Computed values

compound  space group  method  computed band gap [eV]
Ca<sub>2</sub>FeO<sub>3</sub> (calcium iron oxide)  P-3m1  r2SCAN  1.0